With r2SCAN-L, we obtain for Ca1 Mg2 O4 V1 (space group Cmmm) (remark: not the ground state; doubtful: it includes the strain energy of another functional's geometry) a Mg$_{3}$VO$_{4}$–Ca$_{3}$VO$_{4}$ mixing energy (Cmmm endmembers as reference) of 72.80 meV per atom.